{"compound": "AlN in the NaCl (B1) structure containing 12.5% calcium and 12.5% titanium on the metal sites", "system": "stress-free, one quasi-random Al36Ca6Ti6N48 cell", "method": "HSE06 on r²SCAN+rVV10 geometries", "remark": "the same calculation in r2SCAN+rVV10 missed its lab check", "relative energy with respect to the wurtzite phase [meV per formula unit]": 259.0}
{"compound": "polar orthorhombic (Pca21) Hf0.5Zr0.5O2 with Sr on 6.25% of the cation sites and compensating vacancies on 3.12% of the O sites", "system": "(001) film at 0% biaxial strain, one quasi-random Hf15Zr15Sr2O62 cell", "method": "r²SCAN+rVV10", "effective number of nearest neighbors of Sr": 6.2, "d_mean(Sr), bond length [Å]": 2.453, "effective number of nearest neighbors of Hf": 6.6, "d_mean(Hf), bond length [Å]": 2.126, "effective number of nearest neighbors of Zr": 6.4, "d_mean(Zr), bond length [Å]": 2.138}